Formula  Space group  Case  Functional  Result
orthorhombic Cu$_2$MgTiO$_4$  Pmn2$_1$, orthorhombic  -  r²SCAN  magnetic moment 0.00 μB per atom
cubic La$_3$Sc$_2$Ga$_3$O$_{12}$  Ia$\bar{3}$d, cubic  -  PBEsol  atomic volume 13.1 A^3/atom
B13C3N12  P-3m1  -  r²SCAN  formation enthalpy -1.15 eV per atom
monoclinic Co$_2$SiP  P2$_1$/c, monoclinic  (210) facet, slab: large  RPBE  ΔE$_{ads}$(H$_2$O) at the RPBE level -0.29 eV; ΔE$_{ads}$(NH$_3$) at the RPBE level -0.86 eV; H$_2$O adsorption energy minus NH$_3$ adsorption energy using the RPBE functional 0.57 eV